Simulation summary

MACE-MPA-0 (machine-learned potential) gives MnFe₃N (P4/mmm) (+4.5% shear strain between [001] and [110]) an elastic strain energy of 6.624 meV atom⁻¹ and a shear stress of 4.411 GPa.